DFT results

NbWS2Te2 (space group P3m1, #156) / r²SCAN (remark: doubtful) / electronic DOS in a window of about ±0.4 eV centered on the Fermi energy: 0.430 states/eV per atom
C16 Zr2Ni (space group I4/mcm, #140), substitutional Ag on the Ni site, doped with 25% silver / r²SCAN / electronic DOS in a window of about ±0.4 eV centered on the Fermi energy: 1.109 states/eV per atom